Q: What does r²SCAN give for orthorhombic Ag2 Au1 Sr1 in Cmcm?
A: The ω<sub>p</sub> is 4.40 eV, the v<sub>F</sub>,rms is 7.65 ×10⁵ m/s, the product of resistivity and mean free path is 20.5 ×10⁻¹⁶ Ω m², the plasma frequency along the direction where it is lowest is 3.26 eV, the maximum plasma energy ħω_p is 5.25 eV and the ρλ along the most favorable axis is 15.6 ×10⁻¹⁶ Ω m².